First-principles data

a shorted metal/ferroelectric/metal capacitor with a tetragonal PbTiO3 (001) film (space group P4mm) between a SrO-ended SrRuO3(001) bottom contact and an Au(001) top contact (17 cation planes thick, ending in TiO2, cubic perovskite SrRuO3 and fcc Au strained to fit the film, abrupt single-domain model, polarized away from the top interface, at the interface that the polarization points away from) was studied in r²SCAN+rVV10 (remark: not checked against measurements; the top electrode is strained by up to 5.7%), where its areal density of contacts from the film's O to the electrode's Au equals 13.3 per nm², its shortest length of contacts from the film's O to the electrode's Au equals 2.32 Å, its mean length of contacts from the film's O to the electrode's Au equals 2.32 Å, its areal density of contacts from the film's Ti to the electrode's Au equals 26.6 per nm², its shortest length of contacts from the film's Ti to the electrode's Au equals 3.23 Å and its mean length of contacts from the film's Ti to the electrode's Au equals 3.23 Å.